InF3(01-12) surface, ligand transfer F* + AlCl(CH3)2 → CH3* + AlFCl(CH3), which hands CH3 to a top In atom (originally bonded to 6 F; already with 1 CH3 in place of as many F), 1.17 nm² surface cell / r2SCAN+rVV10 / carbon-indium distance in the transition-state geometry, for the bond that forms: 2.68 Å / aluminum-fluorine distance in the transition-state geometry, for the bond that forms: 2.89 Å / Al-C separation at the saddle point (bond broken in the reaction): 1.99 Å / F-In interatomic distance at the saddle point, shorter of two bonds the reaction breaks: 2.07 Å / r‡(F-In), longer of two cleaved bonds: 2.10 Å / lower-bound estimate of the imaginary harmonic frequency at the transition state: 85 cm⁻¹